Calculations on a neutral Sn vacancy in WTiSn2S8 (C2/m) (24-atom cell, from the pure elements) with r2SCAN yield a defect formation enthalpy ΔH<sub>f</sub> of 3.32 eV.
Calculations on monoclinic Pb<sub>2</sub>HfZr<sub>5</sub>O<sub>14</sub> (Pm, #6) with PBEsol yield an effective mass of electrons of 0.95 m_0.
With PBEsol+DMFT, we obtain for the (110) surface of tetragonal Co<sub>5</sub>Si (P4/mmm, #123) (7.3 Å slab) a calculated band gap of 0.00 eV.
With PET-OMAD-S (machine-learned potential), we obtain for the (11-20) surface of rhombohedral Pd<sub>3</sub>Au<sub>2</sub>In<sub>2</sub>Sn (R3m, #160) (4.4 Å slab) a γ<sub>surf</sub> of 0.90 J m⁻².
Calculations on a neutral Pb-on-Cd antisite (Pb<sub>Cd</sub>) (site 1 of 4) in triclinic PbCd<sub>2</sub>Te<sub>3</sub> (P1, #1) (supercell of 36 atoms) with r2SCAN yield an average nearest-neighbor outward relaxation at the defect site of 0.246 Å and a largest host-atom relaxation distance of 0.265 Å.
With r²SCAN+rVV10, we obtain for the (110) surface of tetragonal MnRu<sub>5</sub>Ga<sub>4</sub> (P4/mmm, #123) (8.4 Å slab) (remark: doubtful) a vacuum work function of 4.77 eV.
With r2SCAN, we obtain for cubic InNiGe (F-43m, #216) a volume of 17.4 Å³ per atom.
With PBEsol, we obtain for triclinic Lu<sub>5</sub>Sc<sub>3</sub>C<sub>6</sub> (P1, #1) a compression modulus of 109 GPa.
Calculations on the (100) surface of tetragonal Ba<sub>2</sub>TiSe<sub>4</sub> (I4/mmm, #139) (7.4 Å slab) with optB88-vdW (remark: doubtful: the cell's symmetry or starting geometry may have kept it from a lower structure) yield a CBM depth below vacuum of 4.27 eV.
With r2SCAN, we obtain for a neutral Zn vacancy (site 2 of 4) in Mg4Zn4S7Se (P3m1) (48-atom cell) an average nearest-neighbor outward relaxation at the defect site of 0.077 Å and a largest host-atom relaxation distance of 0.157 Å.
Calculations on the (11-20) surface of trigonal InGaTe (P3m1, #156) (6.2 Å slab) with HSE06 yield a vacuum work function of 3.73 eV.
With PET-MAD-S 1.6 (machine-learned potential), we obtain for a neutral vacancy on the Ta sublattice (V<sub>Ta</sub>) (next to 7 Al, 5 Cu and 4 Ta) in monoclinic Ta<sub>3</sub>WCu<sub>4</sub>Al<sub>4</sub> (Cm, #8) (relative to the pure elements, supercell of 36 atoms) a defect formation enthalpy ΔH<sub>f</sub> of 2.97 eV.
With HSE06, we obtain for a neutral vacancy on the Se sublattice (V<sub>Se</sub>) in orthorhombic Cs<sub>2</sub>Mn<sub>3</sub>Se<sub>4</sub> (Ibam, #72) (supercell of 36 atoms) (remark: not the ground state) a calculated widest gap in the density of states around E<sub>F</sub> of 1.656 eV, a calculated occupied-unoccupied gap of 1.656 eV, a total magnetization of the cell of 60 Bohr magnetons and a largest local spin magnetic moment μ<sub>spin</sub> of 4.629 Bohr magnetons.
With r2SCAN, we obtain for tetragonal Hf<sub>3</sub>NbCN<sub>2</sub> (I4mm, #107) a volume of 13.2 Å³ per atom.
Calculations on the (110) surface of cubic SnPtGe (F-43m, #216) (8.8 Å slab) with optB88-vdW yield an average DOS within approximately ±0.2 eV of the Fermi level of 0.357 states/eV per atom.
With rMS-RPBEl, we obtain for the (010) surface of double perovskite Ca<sub>2</sub>CoTeO<sub>6</sub> (8.4 Å slab) a CBM depth below vacuum of 4.31 eV.
With HSE06, we obtain for rhombohedral Ta<sub>8</sub>VN<sub>9</sub> (R3m, #160) (two dopants in close proximity) an average DOS within approximately ±0.4 eV of the Fermi level of 0.031 states/eV per atom.
Calculations on a neutral vacancy on the Te sublattice (V<sub>Te</sub>) in a sheet of indium monotelluride (InTe) (supercell of 36 atoms) with r2SCAN yield a calculated widest gap in the density of states around E<sub>F</sub> of 0.749 eV and a calculated occupied-unoccupied gap of 0.749 eV.
Calculations on the (10-10) surface of hexagonal CaZnSn (P6<sub>3</sub>mc, #186) (12.0 Å slab) with HSE06 yield an average DOS within approximately ±0.2 eV of the Fermi level of 0.342 states/eV per atom.
Calculations on tetragonal Fe<sub>3</sub>IrAl<sub>4</sub> (P4/mmm, #123) with PBEsol yield a lattice constant a of 4.086 Å, a unit-cell edge length c of 5.762 Å, a crystallographic density D<sub>x</sub> of 8.073 g/cm³, an average distance from each atom to its closest neighbor of 2.484 Å and a mean interatomic distance between iridium and its 8 nearest neighbouring atoms of 2.532 Å.
With r2SCAN, we obtain for a (110)-oriented film of IrIn<sub>2</sub> (with a thickness of about 9 Å) (remark: doubtful) an average DOS within approximately ±0.2 eV of the Fermi level of 0.442 states/eV per atom.
With PET-OMat-S (machine-learned potential), we obtain for monoclinic Sc<sub>2</sub>Fe<sub>3</sub>RuC<sub>2</sub>P<sub>2</sub> (Cm, #8) a formation energy of -0.69 eV per atom.
With PBEsol, we obtain for a neutral Ga vacancy (site 2 of 3) in Ga7P6As (R3) (28-atom cell, from the pure elements) a defect formation enthalpy ΔH<sub>f</sub> of 4.10 eV.
Calculations on the (110) surface of tetragonal Sr<sub>2</sub>MgAu (P4/mmm, #123) (16.1 Å slab) with LDA (remark: doubtful: it includes the strain energy of another functional's geometry) yield a γ<sub>surf</sub> of 0.60 J m⁻².